PBEsol gives β-Br<sub>2</sub>Sr [Fm-3m, no. 225] (remark: doubtful: two programs disagree under PBEsol) a calculated bandgap energy of 4.11 eV.